Computed values

Formula & Symmetry & System & Functional & Work function [eV] \\
\hline
Ta4CoBe & P4/mcc & (211) surface, no spin & r2SCAN & 4.54 \\